formula, symmetry, theory, remark, volume [Å³ per atom]
CsAgPbF6, "P312, No. 149", optB88-vdW, doubtful: it relaxed to a cell whose proportions differ from the given one's by over 8%, 21.9
Sc2Si3, "Imm2, No. 44", DFT-HSE06, -, 18.0